Calculated properties

* Ag2LiSbTe4 (I-42m, #121): PET-OMAD-S (machine-learned potential) (remark: without LO-TO splitting) highest-frequency Γ mode without LO–TO splitting 319 cm-1